Crystal; Space group; Case; Method; Remark; Isotropic hf interaction constant a of ⁶⁹Ga [MHz]; Ga-69 dipolar hyperfine constant A_dip (A∥ = A_iso + 2A_dip) [MHz]
beta-Ga2O3; C2/m; Ca on Ga's site next to N on O's site, charge +3, spin 1/2, on the O site with 3 Ga at a mean 1.91 Å and the Ga site with 6 O at a mean 2.00 Å, about C1 symmetry, nucleus: Ga with 5 O at 1.84 to 2.15 Å, 2.72 Å from the atom with the most spin; DD-PBE0 on HSE06 geometries; the isotropic part lacks core polarization; 15.3; 1.89
gallium nitride (GaN); -; vacancy–Mn defect pair (V_Ga–Mn_Ga), charge +2, spin 5/2, about Cs symmetry, nucleus: Ga with 4 N at 1.93 to 1.95 Å, 5.17 Å from the atom with the most spin; HSE06; "a state with opposed spins is lower; the ground state is unsure; the isotropic part lacks core polarization"; -20.4; 0.18
zinc-blende GaAs; F-43m; Ga on As's site next to S on As's site, charge 0, spin 1/2, about C1 symmetry, nucleus: Ga with 1 Ga at 2.43 Å and 3 As at 2.46 to 2.51 Å, 2.43 Å from the atom with the most spin; PBEsol on HSE06 geometries; "sensitive to the k-mesh; the isotropic part lacks core polarization"; 142; 15.3